Calculations on the (100) surface plane of HfS2 (hafnium(IV) sulfide) [P21/m] (2 S termination above Hf, from the bulk band edges) with r2SCAN meta-GGA yield an ionization potential of 6.19 eV.
Calculations on the (10-10) surface plane of Na1 Nb1 S2 [P63/mmc] (a half-occupied layer of NaNb termination above S, from the bulk band edges) with HSE06 hybrid DFT yield an ionization potential of 3.12 eV.
With HSE06 hybrid DFT, we obtain for the (110) surface plane of Al2 As1 P1 [I-42d] (Al2 As1 P1 termination above Al2 As1 P1, from the bulk band edges) an ionization potential of 5.99 eV.
Calculations on the (001) surface plane of Ca1 F8 Sr1 Zn2 [I-4] (2 F termination above SrZn, from the bulk band edges) with r2SCAN meta-GGA yield an ionization potential of 8.66 eV.